Formula  System  Method  Remark  Change in transition-state energy from the clean surface, with both energies relative to the gas [eV]
SiH4* → SiH3* + H* on Mo(321) already carrying 6.3 × 10¹⁴ I adatoms/cm²  1.11 nm² cell  RPBE//rev-vdW-DF2  the clean surface's value is doubtful  1.39